{"compound": "aluminum indium gallium oxide Al2InGaO6", "space_group": "R3, no. 146", "system": "at 6 GPa", "method": "BLYP+D3", "remark": "doubtful", "hole mass (harmonic mean over directions) [m_e]": 2.056}
{"compound": "Hf4S7Se", "space_group": "R3m", "method": "RPBE", "hole mass (harmonic mean over directions) [m_e]": 0.465}
{"compound": "strontium hafnium niobium oxide Sr2HfNbO6", "space_group": "P4/mmm, no. 123", "method": "SevenNet-0 (machine-learned potential)", "volume [Å³/atom]": 14.0}
{"compound": "B32 LiAl", "system": "at 12 GPa", "method": "PET-MAD-S 1.6 (machine-learned potential)", "volume [Å³/atom]": 13.1}
{"compound": "LiNbO3-type ZnSnO3", "method": "GGA-PBEsol", "volume [Å³/atom]": 11.3}
{"compound": "lead hafnium titanium oxide Pb2HfTiO6", "space_group": "Imm2, no. 44", "method": "MACE-MPA-0 (machine-learned potential)", "shear modulus (Hill average) [GPa]": 49.92, "Young's modulus (Hill average) [GPa]": 131.0}
{"compound": "Ga4Al2P3As3", "space_group": "Pm, no. 6", "method": "GGA-PBEsol", "bulk modulus [GPa]": 78}
{"compound": "ordered Sc0.5Ga0.5N", "space_group": "P4/mmm, no. 123", "method": "SevenNet-l3i5 (machine-learned potential)", "lowest optical phonon at the zone centre (negative if imaginary) [cm⁻¹]": -65.87}
{"compound": "ordered Sn0.75Si0.25O2", "space_group": "Immm, no. 71", "system": "+2.25% biaxial strain in the (001) plane, other dimensions held", "method": "HSE06@PBE", "theoretical smallest direct gap [eV]": 2.719}
{"compound": "LiInO2", "space_group": "P4/mmm", "method": "rev-vdW-DF2", "energy of formation [eV/atom]": -1.52}
{"compound": "Zn5S3SeTe", "space_group": "R3m, no. 160", "method": "DFT-LDA", "volume [Å³/atom]": 21.0}
{"compound": "PbSe", "system": "sheet, -2% biaxial strain in its plane", "method": "GGA-PBEsol", "ionization energy [eV]": 4.14}